compound & system & functional & remark & result \\
\hline
tin-doped HfO2 in the polar Pca2_1 phase, Sn on 6.25% of cation sites & (111) film at -2% biaxial strain, one quasi-random Hf30Sn2O64 cell, uniform polarization reversal through the tetragonal structure & r2SCAN+rVV10 & not checked against measurements & ΔEsw (switching barrier) 65.8 meV per formula unit; energy of the switched state relative to the initial state, with the dopant sites unchanged -2.8 meV per formula unit; switched charge density along c divided by two (Ps) 57.0 μC/cm²; out-of-plane spontaneous polarisation 34.0 μC/cm² \\
wurtzite-type ZnO with sodium substituted on 16.7% and gallium on 16.7% of the cation sites & stress-free, one quasi-random Zn32Na8Ga8O48 cell, uniform polarization reversal through the layered hexagonal structure & r2SCAN+rVV10 & not checked against measurements & ΔEsw (switching barrier) 62.0 meV per formula unit; energy of the switched state relative to the initial state, with the dopant sites unchanged -4.3 meV per formula unit; switched charge density along c divided by two (Ps) 82.2 μC/cm² \\
polar Pca2₁ HfO2 containing La on 6.25% of cation sites together with compensating O-site vacancies on 1.56% of O sites & (001) film at -1% biaxial strain, one quasi-random Hf30La2O63 cell, uniform polarization reversal with oxygen crossing the cation planes, through Pbcm & HSE06 on r2SCAN+rVV10 geometries & not checked against measurements & ΔEsw (switching barrier) 173.4 meV per formula unit \\
wurtzite ZnS alloyed with Mg at 41.7% of the cation sites & stress-free, one quasi-random Zn28Mg20S48 cell, uniform polarization reversal through the layered hexagonal structure & LDA & not checked against measurements & ΔEsw (switching barrier) 218.9 meV per formula unit; energy of the switched state relative to the initial state, with the dopant sites unchanged -0.1 meV per formula unit \\
polar Pca2₁ ZrO2 containing Sc on 12.5% of cation sites together with compensating O-site vacancies on 3.12% of O sites & (001) film at -2% biaxial strain, one quasi-random Zr28Sc4O62 cell, uniform polarization reversal through the tetragonal structure & r2SCAN & not checked against measurements; the polar phase is strongly distorted & ΔEsw (switching barrier) 10.2 meV per formula unit; energy of the switched state relative to the initial state, with the dopant sites unchanged 7.6 meV per formula unit; switched charge density along c divided by two (Ps) 40.0 μC/cm² \\
wurtzite Al0.75Sc0.25N with O on 6.25% of the anion sites and compensating vacancies on 2.08% of the cation sites & (0001) film at -1% biaxial strain, one quasi-random Al35Sc12N45O3 cell, lowest unconstrained path found for polarization reversal in 48 formula units & HSE06 on r2SCAN+rVV10 geometries & not checked against measurements & ΔEsw (switching barrier) 69.8 meV per formula unit \\
wurtzite ZnO with Ca on 16.7% of the cation sites & stress-free, one quasi-random Zn40Ca8O48 cell, uniform polarization reversal through the layered hexagonal structure & HSE06 on r2SCAN+rVV10 geometries & not checked against measurements & ΔEsw (switching barrier) 103.9 meV per formula unit \\
polar Pca2₁ HfO2 containing Er on 6.25% of cation sites together with compensating O-site vacancies on 1.56% of O sites & (001) film at 0% biaxial strain, one quasi-random Hf30Er2O63 cell, uniform polarization reversal with oxygen crossing the cation planes, through Pbcm & r2SCAN & not checked against measurements & ΔEsw (switching barrier) 179.0 meV per formula unit; energy of the switched state relative to the initial state, with the dopant sites unchanged 3.0 meV per formula unit; switched charge density along c divided by two (Ps) 68.5 μC/cm² \\
wurtzite AlN with Mg on 8.33% of the cation sites and Zr on 8.33% of the cation sites & (0001) film at +1% biaxial strain, one quasi-random Al40Mg4Zr4N48 cell, uniform polarization reversal through the layered hexagonal structure & r2SCAN & not checked against measurements & ΔEsw (switching barrier) 263.2 meV per formula unit; energy of the switched state relative to the initial state, with the dopant sites unchanged 2.1 meV per formula unit; switched charge density along c divided by two (Ps) 118.3 μC/cm² \\
polar o-phase HfO2 (Pca2_1) doped with Ca on 3.12% of cation sites, with 1.56% of the O sites vacant for charge compensation and a further 3.12% vacant uncompensated & stress-free, one quasi-random Hf31CaO61 cell, uniform polarization reversal through the tetragonal structure & r2SCAN+rVV10 & not checked against measurements; probably an upper bound & ΔEsw (switching barrier) 66.7 meV per formula unit \\
wurtzite AlN with Be on 12.5% of the cation sites and Ge on 12.5% of the cation sites & stress-free, one quasi-random Al36Be6Ge6N48 cell, uniform polarization reversal through the layered hexagonal structure & HSE06 on r2SCAN+rVV10 geometries & not checked against measurements & ΔEsw (switching barrier) 289.3 meV per formula unit \\
polar Pca2₁ Hf0.5Zr0.5O2 containing Ba on 3.12% of cation sites together with compensating O-site vacancies on 1.56% of O sites & (001) film at +3% biaxial strain, one quasi-random Zr16Hf15BaO63 cell, lowest unconstrained path found for polarization reversal in 32 formula units & r2SCAN+rVV10 & not checked against measurements & ΔEsw (switching barrier) 38.1 meV per formula unit \\
cerium-doped Hf0.5Zr0.5O2 in the polar Pca2_1 phase, Ce on 12.5% of cation sites & (111) film at +2% biaxial strain, one quasi-random Hf14Zr14Ce4O64 cell, lowest unconstrained path found for polarization reversal in 32 formula units & HSE06 on r2SCAN+rVV10 geometries & not checked against measurements & ΔEsw (switching barrier) 15.8 meV per formula unit \\
cerium-doped HfO2 in the polar Pca2_1 phase, Ce on 6.25% of cation sites & (001) film at +1% biaxial strain, one quasi-random Hf30Ce2O64 cell, lowest unconstrained path found for polarization reversal in 32 formula units & r2SCAN & not checked against measurements; its saddle is one of uniform reversal & ΔEsw (switching barrier) 23.0 meV per formula unit \\
cerium-doped ZrO2 in the polar Pca2_1 phase, Ce on 12.5% of cation sites & (111) film at 0% biaxial strain, one quasi-random Zr28Ce4O64 cell, uniform polarization reversal with oxygen crossing the cation planes, through Pbcm & r2SCAN & not checked against measurements & ΔEsw (switching barrier) 144.7 meV per formula unit; energy of the switched state relative to the initial state, with the dopant sites unchanged -0.2 meV per formula unit; switched charge density along c divided by two (Ps) 72.1 μC/cm² \\
polar orthorhombic (Pca21) Hf0.5Zr0.5O2 with Sc on 12.5% of the cation sites and compensating vacancies on 3.12% of the O sites & (111) film at +2% biaxial strain, one quasi-random Hf14Zr14Sc4O62 cell, uniform polarization reversal with oxygen crossing the cation planes, through Pbcm & r2SCAN & not checked against measurements; the polar phase is strongly distorted & ΔEsw (switching barrier) 152.5 meV per formula unit; energy of the switched state relative to the initial state, with the dopant sites unchanged -5.1 meV per formula unit; switched charge density along c divided by two (Ps) 81.1 μC/cm² \\
polar orthorhombic (Pca21) HfO2 with Be on 3.12% of the cation sites and compensating vacancies on 1.56% of the O sites & (111) film at -2% biaxial strain, one quasi-random Hf31BeO63 cell, uniform polarization reversal with the polar and spacer layers swapping roles & PBEsol & not checked against measurements & ΔEsw (switching barrier) 48.7 meV per formula unit; energy of the switched state relative to the initial state, with the dopant sites unchanged -5.1 meV per formula unit; switched charge density along c divided by two (Ps) 51.8 μC/cm² \\
wurtzite-type AlN with magnesium substituted on 8.33% and silicon on 8.33% of the cation sites & (0001) film at -3% biaxial strain, one quasi-random Al40Mg4Si4N48 cell, lowest unconstrained path found for polarization reversal in 48 formula units & LDA & not checked against measurements & ΔEsw (switching barrier) 95.1 meV per formula unit \\
polar orthorhombic (Pca21) HfO2 with Ca on 6.25% of the cation sites and compensating vacancies on 3.12% of the O sites & (001) film at -2% biaxial strain, one quasi-random Hf30Ca2O62 cell, uniform polarization reversal through the tetragonal structure & PBEsol & not checked against measurements & ΔEsw (switching barrier) 55.3 meV per formula unit; energy of the switched state relative to the initial state, with the dopant sites unchanged 46.2 meV per formula unit; switched charge density along c divided by two (Ps) 47.8 μC/cm² \\
cation-deficient wurtzite Zn0.67Mg0.33O with 2.08% of cation sites vacant to compensate Al on 4.17% of cation sites & stress-free, one quasi-random Zn29Mg16Al2O48 cell, lowest unconstrained path found for polarization reversal in 48 formula units & HSE06 on r2SCAN+rVV10 geometries & not checked against measurements & ΔEsw (switching barrier) 52.2 meV per formula unit \\
polar Pca2₁ HfO2 with cation-site fractions of 3.12% Sr and 3.12% W & stress-free, one quasi-random Hf30SrWO64 cell, uniform polarization reversal through the tetragonal structure & HSE06 on r2SCAN+rVV10 geometries & not checked against measurements; probably an upper bound; the tetragonal structure is distorted & ΔEsw (switching barrier) 55.1 meV per formula unit \\
polar Pca2₁ Hf0.5Zr0.5O2 with cation-site fractions of 6.25% La and 6.25% Ta & (001) film at -2% biaxial strain, one quasi-random Hf14Zr14La2Ta2O64 cell, uniform polarization reversal through the tetragonal structure & r2SCAN+rVV10 & not checked against measurements & ΔEsw (switching barrier) 41.6 meV per formula unit; energy of the switched state relative to the initial state, with the dopant sites unchanged -8.4 meV per formula unit; switched charge density along c divided by two (Ps) 56.9 μC/cm² \\
wurtzite-type AlN with calcium substituted on 16.7% and silicon on 16.7% of the cation sites & (0001) film at 0% biaxial strain, one quasi-random Al32Ca8Si8N48 cell, lowest unconstrained path found for polarization reversal in 48 formula units & LDA & not checked against measurements & ΔEsw (switching barrier) 65.0 meV per formula unit \\
polar orthorhombic (Pca21) Hf0.5Zr0.5O2 with Ti on 12.5% of the cation sites & (001) film at -2% biaxial strain, one quasi-random Hf14Zr14Ti4O64 cell, uniform polarization reversal through the tetragonal structure & r2SCAN+rVV10 & not checked against measurements & ΔEsw (switching barrier) 74.6 meV per formula unit; energy of the switched state relative to the initial state, with the dopant sites unchanged 2.8 meV per formula unit; switched charge density along c divided by two (Ps) 62.7 μC/cm² \\